First-principles data

| Compound | Theory | Remark | Result |
|---|---|---|---|
| film of NaYS2(10-14) on PbF2(110) | r2SCAN+rVV10 with HSE06 band edges | this method missed its lab check | conduction-band edge of NaYS2 above that of PbF2 0.14 eV |
| film of PbSe(100) on AlN(10-10) | r2SCAN+rVV10 with HSE06 band edges | this method missed its lab check | conduction-band edge of PbSe above that of AlN -3.31 eV |
| film of PbTe(100) on CaSb2O6(10-12) | r2SCAN+rVV10 with HSE06 band edges | this method missed its lab check | conduction-band edge of PbTe above that of CaSb2O6 -1.20 eV |
| film of AlAs(100) on Pb2ZrTiO6(110) [perovskite (100)] | r2SCAN+rVV10 with HSE06 band edges | this method missed its lab check | conduction-band edge of AlAs above that of Pb2ZrTiO6 1.05 eV |
| film of PbSe(110) on Ta3N5(001) | r2SCAN+rVV10 with HSE06 band edges | this method missed its lab check | conduction-band edge of PbSe above that of Ta3N5 -1.22 eV |
| film of hexagonal MoS2(0001) on BiOF(001) | r2SCAN+rVV10 with HSE06 band edges | this method missed its lab check | conduction-band edge of MoS2 above that of BiOF -0.83 eV |